Computed values

initially bare rutile SnO2(110), after replacing 4.7 O per nm² by S, reaction O(surface) + H2S(g) → S(surface) + H2O(g), surface area of 1.29 nm² per cell by RPA@PBEsol//r2SCAN+rVV10 (remark: not checked against measurements; sensitive to the slab's thickness) → mean ΔE$_{rxn}$ from zero up to this coverage -0.52 eV
amorphous Ga-Zn oxide (Ga:Zn = 5:1), Ga atom (bonded to 4 O; 3.80 Å from the defect) at an O vacancy holding one H (charge +1; as H on metal; the missing O was bonded to 3 Ga; nearest metals Ga at 1.6 Å, Ga at 1.9 Å, Ga at 3.0 Å, Ga at 3.2 Å and Ga at 3.6 Å) by r2SCAN meta-GGA (remark: such values missed their lab check; a learned potential made the glass; includes a lasting rearrangement of the glass) → ⁷¹Ga quadrupolar coupling constant C_Q -17.6 MHz, η (EFG) 0.56
Ti(CH$_{3}$CH(CH$_{3}$)O)4 + 2 SiH$_{3}$Cl → TiSi$_{2}$ + 4 CH$_{3}$C(CH$_{3}$)O + 4 H$_{2}$ + 2 HCl, with TiSi$_{2}$ as the solid and all other species gaseous by RPBE//rev-vdW-DF2 (remark: this method missed its lab check, putting depositions too far uphill) → electronic energy of reaction 5.75 eV, ΔG at 200 °C with each gas at 1 bar 0.24 eV, ΔG at 300 °C with each gas at 1 bar -0.74 eV, ΔG at 400 °C with each gas at 1 bar -1.73 eV
solid Ho(O2CtBu)3, chain structure, space group P63/m, an ordered model of a disordered crystal by r2SCAN-D4//rev-vdW-DF2 (remark: the same calculation in rev-vdW-DF2 missed its lab check on differences between like compounds; melting and decomposition are ignored; this method overstates metal-organics' vapor pressures, on average over tenfold; the volume may be wrong, to judge by measurements; a very soft mode may overstate the entropy and pressure) → log10 VP (Pa, 25 °C) -22.1, log10 VP (Pa, 375 °C) 1.0, log10 VP (Pa, 425 °C) 2.4, log10 VP (Pa, 475 °C) 3.7, equilibrium sublimation temperature at p = 1 Torr 686 K
baddeleyite (ZrO$_{2}$), (Hf$_{Zr}$ + O$_{i}$) complex, charge -1, spin 1/2, about C1 symmetry, nucleus: O with 1 O at 2.04 Å, 1 Hf at 2.08 Å and 2 Zr at 2.15 to 2.21 Å, 2.04 Å from the atom with the most spin by r2SCAN on HSE06 geometries (remark: this charge is never the stable one) → ¹⁷O quadrupole coupling constant -4.01 MHz, net unpaired spin inside the atomic Voronoi polyhedron 0.380 electrons
third transition structure of aqueous F⁻ cleaving the Si-N bond of SiF$_{3}$-NHSi(NH$_{2}$)$_{3}$ (silicon nitride cluster model), 3 further explicit waters, etchant at 1 mol/L, associative path; at this point: H transfer by B3LYP-D4/C-PCM → d(Si–N) for the bond to the leaving group 1.807 Å, magnitude of the imaginary vibrational frequency 678 cm⁻¹
zinc-blende BAs, (As$_{B}$ + H$_{i}$) complex, charge -1, C3v symmetry, local vibrational mode: the highest of 2, mainly a stretch of As-H by r2SCAN meta-GGA → mode kinetic energy fraction on the defect H 0.99, angle between ⟨111⟩ and the displacement of the defect H atom 0 °
diamond cubic Si in #227, (Pt$_{Si}$ + Sb$_{Si}$) complex, total magnetic moment 1 μB for q = 0 and 0 μB for q = -1 by HISS (remark: the spin is unsure; the carrier changes its orbital on the way; such barriers missed their lab check, and real ones can be far lower) → Marcus electron-capture barrier, q = 0 0.01 eV, Marcus barrier for hole capture in charge state -1 1.02 eV
gaseous SiOF(OH), name: fluoro(hydroxo)oxosilicon by binary-encounter-Bethe (BEB) theory on G0W0 levels//ωB97X-D3(BJ) (remark: this method missed its lab check) → peak electron-impact total ionization cross section (TICS) 7.09 Å²
Ge–Ge bond cleavage by water in the Ge cluster model Ge(OH)$_{2}$F-GeH$_{3}$ in the aqueous phase, +3 explicit H2O, pure H2O, direct, no adduct, not the lowest path found by ωB97M-V/SMD//B3LYP-D4 (remark: this method missed its lab check; a structure keeps a stray imaginary mode; ωB97M-V's barriers for Ge and SiGe are far above those from measured etch rates) → effective activation Gibbs energy at 25 °C (maximum rise above the lowest preceding minimum, reactants included) 169.3 kJ mol⁻¹
extra tungsten atom in porous organosilicate glass (SiCOH) with a 2:3 methyl-to-Si ratio, charge state q = +1, electron chemical potential at midgap, average over the cells' most stable sites by HSE06 on r2SCAN geometries (remark: not checked against measurements; the glass is a bond-switching model) → solution energy relative to a free W atom -2.17 eV
4H-SiC(0001), with one OH on each top Si atom, ordered monolayer of the silanetriol C6H8O3Si (O-H* + R-Si(OH)3 → O-Si(OH)2R* + H2O, R = phenyl), 4.88 molecules per nm², 2 per cell by optB88-vdW on rev-vdW-DF2 geometries (remark: this kind of calculation missed its lab check; on the hexagonally stacked one of this polytype's two terraces; such changes were mostly too negative; the silanes aren't cross-linked; the uncoated slab has two close forms, which differ in work function) → vacuum level shift ΔE$_{vac}$ on coating, excluding band bending -0.13 eV
reaction Hf(NH2)(Cp)* → Hf(NH2)* + (Cp)* on Hf/N-terminated HfN(100) by optB88-vdW//rev-vdW-DF2 (remark: this method puts whole depositions too far uphill) → ΔE$_{rxn}$ (species adsorbed separately) 1.21 eV
layered hexagonal AlN co-doped with 8.33 cat% Zn and 8.33 cat% Hf, held flat, epitaxial constraint: wurtzite-phase (0001), biaxial strain -2%, single quasirandom configuration, Al$_{40}$Zn$_{4}$Hf$_{4}$N$_{48}$ by DFT-LDA (remark: not checked against measurements) → relative energy (wurtzite film = 0) 485.0 meV per formula unit
the intermediate in the aqueous oxidation of the Si-H bond of Si(SiH3)2F-H (a cluster model of silicon) by peracetic acid with HF, 3 further explicit waters, etchant at 1 mol/L, its parts already together, multistep oxidation; at this point: adduct by B3LYP-D4/C-PCM → d(Si–H) for the bond to the leaving group 1.488 Å, new Si–O bond length 2.002 Å, bond angle between the newly attached and departing groups 79 °
amorphous In-Ga-Zn oxide (In:Ga:Zn = 2:1:2), Ga atom (bonded to 4 O; 3.16 Å from the defect) at two interstitial H from a split H2 (charge 0; as one H on metal and a hydroxyl; the metals nearest to either H are Zn at 1.6 Å, In at 2.7 Å, In at 2.8 Å, Zn at 2.8 Å and In at 3.1 Å) by r2SCAN meta-GGA (remark: such values missed their lab check; a learned potential made the glass; the sign means little, as η is near 1) → ⁷¹Ga quadrupolar coupling constant C_Q 18.0 MHz, η (EFG) 0.99
ceria (CeO2) in Fm-3m, interstitial Pt by r2SCAN meta-GGA → Bader charge of the Pt atom in charge state +6 1.64 e, Bader charge of the Pt atom in charge state +4 1.39 e, Bader charge of the Pt atom in charge state +2 0.89 e
indium zinc oxide (amorphous, 1 In per 2 Zn), In atom (bonded to 5 O at 2.04 to 2.28 Å), quenched structure 5, no defects by HSE06 on r2SCAN geometries (remark: such values missed their lab check, which had only other elements; a learned potential made the glass; the sign means little, as η is near 1) → ¹¹⁵In quadrupolar coupling constant C_Q -300 MHz
c-SrTiO$_{3}$:Sn (Pm-3m) with Sn_Ti on 12.5% of Ti sites, 2.1×10²¹ cm⁻³, neutral dopants in a periodic supercell, undoped r2SCAN lattice parameters, without SOC by r2SCAN meta-GGA (remark: not checked against measurements; forms that distort the whole host were lower) → shift of the valence band maximum on doping, referenced to the host atomic cores -0.053 eV, retained spectral weight at the valence band maximum (VBM) 100 %, atom-projected weight of Sn at the valence band edge E$_{V}$ 0.0 %, CBM shift upon doping, with host-core alignment 0.064 eV, spectral weight retained by the conduction band edge 61 %, projection of the CBM state onto Sn 0.0 %
cubic Nb in #229, freestanding NW (wire axis ∥ [100], D = 2.05 nm), temperature 300 K, axial current flow, 60 atoms in the 1D unit cell by r2SCAN meta-GGA (remark: not checked against measurements; the k-mesh may miscount a channel) → ballistic conductance 50.6 G₀, ballistic electrical conductance divided by cross-section area 1.19 ×10¹⁵ S/m², ballistic conductance per unit area relative to bulk 0.622, conductivity relative to bulk at the same constant relaxation time 0.469
hexagonal Al3 Zr4 in #191, O at a vacancy of Al near Al on Zr's site, replacing a single Zr atom at Wyckoff position 2d by GGA-PBEsol (remark: not checked against measurements) → formation energy relative to that of interstitial O next to a vacancy of Zr, vacancy on the 2d Zr site -0.54 eV
bare m-WO$_{3}$(001) surface, ordered monolayer of the thiol C7H8S (R-SH → RS* + H*, R = benzyl, H* on a surface anion), 3.69 molecules/nm², 2 per cell by rev-vdW-DF2 (remark: protons moved, so the layer isn't quite the equation's product) → average number of bonds to the surface 1 per molecule, mean bonding distance between sulfur in the molecule and tungsten in the surface 2.81 Å
surface reaction SiH$_{3}$N(CH$_{3}$)$_{2}$* → N(CH$_{3}$)$_{2}$* + SiH$_{3}$* over Si-terminated tetragonal MoSi$_{2}$(112) pre-covered by 8.1 adsorbed CO per square nanometre, in-plane cell area 1.24 nm² by harmonic transition-state theory on r2SCAN+rVV10//rev-vdW-DF2 (remark: the same calculation in rev-vdW-DF2 missed its lab check on clean surfaces' barriers; the layer has a lower arrangement that the search missed; the surface itself rearranges; counts from the reactant's rearranged layer; the top may be too high, as its layer is in a higher form than the reactant's; may include a further rebuilding of the surface; may be too fast, as any rise to the separated fragments isn't counted) → common logarithm of the reaction probability per surface collision from the gas phase at 300 °C, layer blocking not included -23.2
Ni(cyclo[CCHCHCHCH])(CH$_{2}$CHCH$_{2}$)* → Ni(CH$_{2}$CHCH$_{2}$)* + cyclo[CCHCHCHCH]* on Al-terminated Ni$_{2}$Al$_{3}$(10$\bar{1}$1) by RPBE//rev-vdW-DF2 (remark: this method puts whole depositions too far uphill; an adsorbate's ring lies on the surface, and has nearly left its metal) → ΔE$_{rxn}$ (species adsorbed separately) -0.46 eV
intermediate in the gas-phase ligand-exchange reaction MoO$_{2}$I$_{2}$ + TiCl$_{4}$ → MoO$_{2}$ClI + TiCl$_{3}$I, in the singlet state, with the new bonds and those yet to be cleaved by ωB97M-V//ωB97X-D3(BJ) (remark: not checked against measurements) → H$_{rel}$ (298 K, separated reactants as zero) 29.9 kJ mol⁻¹
the gas-phase oxidative addition NiCl2 + GeH4 → NiH(GeH3)Cl2 by ωB97X-D3(BJ) (remark: spin-contaminated; a species has a lower, rearranged form) → Ge···H separation in the product after cleavage of this bond 4.01 Å, Ge-H Mayer BO (cleaved bond, product) 0.06, length of the newly formed Ni–Ge bond in the product 2.48 Å, Mayer bond index for the Ni-Ge bond formed in the product 0.50, length of the newly formed Ni–H bond in the product 1.54 Å, Mayer bond index for the Ni-H bond formed in the product 0.59
gas-phase oxidative addition Ru(cymene) + H2S → RuH(cymene)(SH), cymene: p-cymene by transition-state theory with Eckart tunneling on ωB97M-V//ωB97X-D3(BJ) (ωB97X-V for some structures) (remark: this method missed its lab check on rates; in ωB97M-V at 300 °C it's limited by collisions, so only an upper bound; needs a change of spin, so may be far slower; overstated, as the saddle lies below the reactants; may be far slower at low pressure) → common logarithm of the limiting high-pressure second-order rate constant in cm³/(molecule·s) at 100 °C via the triplet pathway -9.4, common logarithm of the limiting high-pressure second-order rate constant in cm³/(molecule·s) at 200 °C via the triplet pathway -9.3, common logarithm of the limiting high-pressure second-order rate constant in cm³/(molecule·s) at 300 °C via the triplet pathway -9.3, common logarithm of the limiting high-pressure second-order rate constant in cm³/(molecule·s) at 400 °C via the triplet pathway -9.3
hexagonal Ga1 N1 in #186, cleavage along a (10$\bar{1}$0) plane decorated with H interstitials, wurtzite phase, H areal density 6.04 nm⁻², i.e. 1 per in-plane primitive cell, no net charge, cleavage between atomic layers separated by 1.84 Å, mixed Ga/N termination on each side by r2SCAN meta-GGA (remark: on a k-mesh that may miss the band edges) → calculated band gap at a rigid opening of 0.25 Å 0.00 eV, calculated band gap at a rigid opening of 0.45 Å 0.00 eV, calculated band gap at a rigid opening of 0.65 Å 0.00 eV, calculated band gap at a rigid opening of 0.9 Å 0.00 eV, calculated band gap at a rigid opening of 1.4 Å 0.00 eV, calculated band gap at a rigid opening of 2.2 Å 0.00 eV
α-Ga2O3 (R-3c) with Al on 3.12% of the Ga sites (1.3×10²¹ cm⁻³), periodic array of neutral dopants, at the undoped r2SCAN lattice, no spin-orbit coupling by r2SCAN meta-GGA (remark: the same calculation in HSE06 missed its lab check) → calculated dopant-induced band-gap change ΔE$_{g}$ between host-derived band edges 0.031 eV
the aqueous cleavage of the Si-H bond of Si(SiH3)F2-H (a cluster model of silicon) by acid hydrolysis with H3O⁺, 3 further explicit waters, etchant at 1 mol/L, associative path by r2SCAN-D4/SMD//B3LYP-D4 (remark: this method missed its lab check; in ωB97M-V/SMD it lies below a neighboring minimum, so is no barrier from that side; probably too high, as the hydronium must stay beside the bond) → Gibbs free energy change from the isolated reactants to the second transition state (hydrogen transfer) at 25 °C 57.8 kJ mol⁻¹
surface reaction CHCHCHCHCHO(ads) + O(ads) → CHCHCHCHCO(ads) + OH(ads) on Pt(111) by harmonic transition-state theory on optB88-vdW//rev-vdW-DF2 (remark: the same calculation in rev-vdW-DF2 missed its lab check on barriers) → log10 of the forward rate coefficient in s⁻¹ per surface site at 200 °C, for unit coverages of the reactants 1.0, log10 of the forward rate coefficient in s⁻¹ per surface site at 300 °C, for unit coverages of the reactants 3.1, log10 of the forward rate coefficient in s⁻¹ per surface site at 400 °C, for unit coverages of the reactants 4.6, log10 of the reverse rate constant in s⁻¹ at 300 °C, per site at unit coverages -0.4
ScF$_{3}$(100) (6-fold coordinated site), reaction Sc* + F* + Si(CH3)3(OCH3)(g) → Sc(OCH3)* + SiF(CH3)3(g) at a top Sc atom (originally bonded to 6 F), surface area of 1.62 nm² per cell by RPBE//r2SCAN+rVV10 (remark: not checked against measurements) → ΔE of ligand uptake 0.05 eV